First-principles data

Formula & Case & Method & net magnetization [μ_B/atom] \\
\hline
Cr$_2$O$_3$ & (010) thin film, about 8 Å thick, with aluminum in place of the outermost chromium & PBEsol & 0.6 \\